Formula; Space group; Case; Theory; Remark; Surface energy [J/m²]
Ca2RhIrO6; C2/m; (3 1 0) surface; r²SCAN; -; 1.33
MnNi7; Fm-3m; (1 1 0) surface; r²SCAN; -; 2.43
ordered Cd0.5Zn0.5Sb; P212121; (0 1 0) surface; r²SCAN+rVV10; -; 0.50
gamma-bismuth tungsten oxide; -; (1 3 1) surface; r²SCAN; -; 0.61
ZnAlBS4; I-4; (1 0 1) surface; r²SCAN; may be polar; 0.63
chalcopyrite silver aluminum disulfide; I-42d; (1 0 1) surface; r²SCAN; -; 0.54
Ag2P3; C2/m; (1 1 1) surface; r²SCAN; -; 0.64
W2AlB2; Cmmm; (1 3 0) surface; r²SCAN; -; 2.40
gamma-magnesium dihydride; -; (1 1 1) surface; r²SCAN+rVV10; -; 0.71
tellurium pentoxide (Te2O5); P21; (1 0 1) surface; r²SCAN+rVV10; -; 0.85
dirubidium pentafluoroaluminate (Rb2AlF5); P4/mmm; (2 1 1) surface; r²SCAN+rVV10; -; 0.44
pyrite-type SnN2; -; (3 2 0) surface; r²SCAN; -; 1.81
V6RhCu; Pm-3; (210) surface; r²SCAN; -; 2.87
LiSn2Te3; P-3m1; (10-12) surface; r²SCAN+rVV10; -; 0.35
LiGdCuTe4; Pmm2; (101) surface; r²SCAN; -; 0.11
Li7In2; P-3m1; (10-10) surface; r²SCAN; perhaps lowered by a distortion; 0.60